compound & space group & case & functional & remark & defect formation energy [eV] \\
\hline
ordered Ba$_{0.75}$Sr$_{0.25}$Mg$_{2}$ & P3m1 & neutral Sr-on-Ba antisite defect (Sr$_{\mathrm{Ba}}$) (next to 1 Ba, 12 Mg and 3 Sr), 36-atom supercell, elemental reference states & r²SCAN & - & 0.0 \\
CdO & Pm-3n & neutral O vacancy (V$_{\mathrm{O}}$), Cd-rich limit, 24-atom supercell & HSE & doubtful: it includes the strain energy of another functional's geometry & 0.7 \\
Y$_{6}$As$_{5}$Bi & C2/m & neutral H at an interstitial site (H$_{\mathrm{i}}$), 36-atom supercell, elemental reference states & GGA-PBEsol & - & 0.8 \\
Al$_{4}$NiRhIr$_{2}$ & P4mm & neutral Al vacancy (V$_{\mathrm{Al}}$) (next to 6 Al, 4 Ir and 4 Ni), 32-atom supercell, elemental reference states & HSE & doubtful: it includes the strain energy of another functional's geometry & 2.4 \\